DFT results

Formula	Space group	Case	Theory	Calculated band gap [eV]	experiment
InZr₃C₂ MAX phase	-	-	PBEsol	0.0	-
orthorhombic TaSe₂	Fmm2, no. 42	(010) biaxial strain, ε = -2%	r2SCAN-L	0.0	unstrained TaSe2 (2H, P63/mmc): band gap = 0 eV (a metal, no gap)